Simulation summary

At the SevenNet-l3i5 (machine-learned potential) level, NbNi2Si3 [P-4m2] shows a bulk modulus K of 163 GPa. According to PET-OMAD-S (machine-learned potential), KCdBiCl6 [P312] has a bulk modulus K of 14 GPa. According to rVV10, MoSnS2Se2 [P-6m2] (remark: doubtful: it relaxed to a cell whose proportions differ from the given one's by over 8%) has a bulk modulus K of 44 GPa. According to GGA-PBEsol, As$_2$Ti$_6$Zn [P$\bar{6}$2m] has a bulk modulus K of 143 GPa. At the GGA-PBEsol level, O$_6$OsRb$_2$Sr [Fm$\bar{3}$m] shows a bulk modulus K of 79 GPa. At the PET-MAD-S 1.6 (machine-learned potential) level, MgZnSi2As4 [Pc] shows a bulk modulus K of 64 GPa. According to GGA-PBEsol, AlGa$_2$In$_2$P$_5$ [I$\bar{4}$m2] has a bulk modulus K of 77 GPa. According to PET-MAD-S 1.6 (machine-learned potential), AsSbSnSr$_2$ [P2$_1$/m] has a bulk modulus K of 33 GPa. According to GGA-PBEsol, Cl$_3$Cs$_2$Tl [Immm] has a bulk modulus K of 17 GPa. At the PET-OMat-S (machine-learned potential) level, B$_8$LuSc$_3$ [P6/mmm] shows a bulk modulus K of 174 GPa. According to rVV10, Br$_4$CaPb$_3$Te$_2$ [Pm] has a bulk modulus K of 23 GPa. At the rVV10 level, MgAg2SnS4 [P-42m] shows a bulk modulus K of 54 GPa.